Simulation summary

With DFT (r2SCAN), we obtain for a neutral vacant Bi site in monoclinic NaLi2LaBi2 (#12) (24-atom supercell) a total magnetic moment per cell of 0.989 μB and a maximum local spin moment of 0.135 μB. With DFT (r2SCAN), we obtain for the tetragonal PdAu4Ag3 (100) surface (#139) (t_film = 4.0 Å) an electronic density of states near the Fermi level (within about 0.2 eV) of 0.247 states/eV per atom. With DFT (PBEsol), we obtain for Ga on the Ge site in cubic indium germanate (1/8 substitution) a total magnetic moment per cell of 0.978 μB and a maximum local spin moment of 0.067 μB. Calculations on tetragonal SrRuZnP (#129) with DFT (PBEsol) yield a softest optical mode frequency at q = 0 (negative if unstable) of 40.77 cm-1.